Calculated properties

According to RPBE ΔSCF on r2SCAN+rVV10 geometries, an F atom (bonded to S; one of 2 alike) of intact adsorbed SF4 on clean (0001) surface of ruthenium (coverage 0.99 per nm²) (remark: not checked against measurements; at best metastable, as a reacted form is lower) has a ΔE_B(F 1s) + Φ(adsorbate-free surface), relative to gaseous SF₄ F bonded to S at 1.56 Å of -5.51 eV. According to r2SCAN ΔSCF on r2SCAN+rVV10 geometries, an F atom (bonded to Ti, and to Ti of the surface; one of 2 alike) of intact adsorbed TiF4 on bare C54-TiSi2(001) (coverage 0.64 per nm²) (remark: not checked against measurements; the thin slab distorts; the surface is metastable, as it has a lower form) has a ΔBE(F 1s) vs. F bonded to Ti in TiF₄(g) (adsorbate-free surface work function Φ added) of -4.26 eV, a F 1s BE shift, initial-state part (adsorbate-free surface WF added, reference: F bonded to Ti in gas-phase TiF₄) of -1.33 eV and an electronic relaxation part of the work-function-corrected fluorine 1s XPS shift vs. F attached to Ti in TiF₄ vapour (Φ of the adsorbate-free surface added) of -2.93 eV. At the PBEsol ΔSCF on r2SCAN+rVV10 geometries level, an F atom (bonded to C; one of 6 alike) of intact adsorbed hexafluoroacetylacetone (enol) on distorted form of the adsorbate-free c-TaN(100) surface (coverage 0.65 per nm²) (remark: not checked against measurements; the thin slab distorts; the surface is metastable, as it has a lower form; the slab is probably too thin, so it may be 0.4 eV off) shows a core-level F 1s binding-energy shift (relative to F bonded to C in gaseous Hhfac, a mean over 6 such atoms, after adding the adsorbate-free surface's work function) of -2.75 eV. At the RPBE ΔSCF on r2SCAN+rVV10 geometries level, an F atom (bonded to C; one of 5 alike) of intact adsorbed hexafluorobutadiene on Ir(111)-(2×2)-O (θ = 1/4, fcc sites) (coverage 0.98 per nm²) (remark: not checked against measurements; at best metastable, as a reacted form is lower; a bond of the surface opens) shows a ΔE_B(F 1s) + Φ(adsorbate-free surface), relative to the average over 5 F bonded to C in gaseous C₄F₆ of -2.67 eV. According to r2SCAN ΔSCF, the fluorine interstitial neighboring barium incorporated on the hafnium sublattice in monoclinic HfO₂ (space group P2₁/c, #14) (charge -3, on the O site with 3 Hf at 2.04 to 2.14 Å, atom: F with 3 Hf at 2.19 to 2.59 Å, 7 O at 2.32 to 2.81 Å and 1 Ba at 2.54 Å, part of the defect) (remark: such values missed their lab check, which had only other elements) has a F 1s core-level shift with respect to F_O in the +1 charge state of -2.25 eV, an initial-state contribution to the F 1s core-level shift relative to substitutional F on the O site in charge state +1 of -2.12 eV and a final-state screening term in ΔE_B(F 1s) relative to F_O(q = +1) of -0.13 eV. At the r2SCAN ΔSCF on r2SCAN+rVV10 geometries level, an F atom (in F4Mo; bonded to Mo; F-Mo 1.82 Å) of reacted MoF6 (split into F4Mo (on Ga and O) and 2 × F (on Ga)) on bare β-Ga2O3(010) (coverage 0.73 per nm²) (remark: not checked against measurements; the surface is metastable, as it has a lower form; other products may be lower; less sure, as electrons probably drifted into a level that the hole pulls down) shows an E_B(F 1s) − E_B(F 1s, F bonded to Mo in MoF₆ gas) of -1.66 eV and a F 1s BE shift due to final-state effects, referenced to F bound to Mo in MoF₆ vapor of -1.71 eV. At the HSE06 ΔSCF on r2SCAN+rVV10 geometries level, an F atom (bonded to C; F-C 1.33 Å; one of 6 alike) of intact adsorbed octafluorocyclobutane on bare β-Si3N4(0001) (coverage 0.67 per nm²) (remark: not checked against measurements; the surface is metastable, as it has a lower form; at best metastable, as a reacted form is lower; less sure, as electrons probably drifted into a level that the hole pulls down) shows an E_B(F 1s) − E_B(F 1s, F bonded to C in C₄F₈ gas) of -0.09 eV. At the r2SCAN ΔSCF on r2SCAN+rVV10 geometries level, an F atom (bonded to B; one of 3 alike) of intact adsorbed BF3 on hydroxylated (001) face of anatase-phase TiO₂ bearing 4.7 terminal OH groups per square nanometer (coverage 0.78 per nm²) (remark: not checked against measurements; the real surface's full reconstruction is left out) shows an E_B(F 1s) − E_B(F 1s, F bonded to B in BF₃ gas) of -3.72 eV, an initial-state term of ΔE_B(F 1s) relative to F attached to B in BF₃ gas of -1.99 eV and a F 1s BE shift due to final-state effects, referenced to F bound to B in BF₃ vapor of -1.73 eV. At the r2SCAN ΔSCF level, the fluorine interstitial neighboring sulfur incorporated on the carbon sublattice in 4H-SiC (4H polytype, charge +1, on the C site with 4 Si at 1.88 to 1.90 Å, atom: F with 3 Si at 1.91 to 1.93 Å, 1 S at 2.23 Å and 5 C at 2.29 to 2.35 Å, part of the defect) (remark: such values missed their lab check, which had only other elements) shows a F 1s core-level shift with respect to F_C in the +1 charge state of -2.08 eV, an initial-state contribution to the F 1s core-level shift relative to substitutional F on the C site in charge state +1 of -2.00 eV and a final-state screening term in ΔE_B(F 1s) relative to F_C(q = +1) of -0.08 eV. According to r2SCAN ΔSCF on r2SCAN+rVV10 geometries, an F atom (bonded to Si of the surface; one of 3 alike) of reacted ClF3 (split into Cl (on Si) and 3 × F (on Si)) on bare Si(100) p(2×2) surface with tilted dimers (coverage 0.85 per nm²) (remark: not checked against measurements; other products may be lower) has a F 1s core-electron binding-energy shift relative to molecular ClF₃ in the gas phase, F bound to Cl, mean over 3 atoms of -2.64 eV, a ΔE_IS(F 1s) relative to F bonded to Cl in gaseous ClF₃, averaged over 3 such F atoms of -1.19 eV and a final-state relaxation contribution to the F 1s core-level binding-energy shift vs. gaseous ClF₃ (F bonded to Cl, mean over 3 such atoms) of -1.45 eV.